tetragonal Ti3ZrPb4O12 [I4mm, No. 107], V_Pb, under the most favorable growth conditions for the defect / r²SCAN with HSE06 band edges (remark: further charges may be stable) / formation energy E_f of the defect with charge -1 for a Fermi level at the top of the valence band 3.63 eV / formation energy E_f of the defect with charge -2 for a Fermi level at the top of the valence band 3.72 eV